Compound  Space group  Case  Functional  Density of states within about 0.4 eV of the Fermi level [states/eV per atom]
TaTi2C3  P-3m1  P substituting for C (next to 3 Ta and 3 Ti), 1 in 12  rev-vdW-DF2  0.269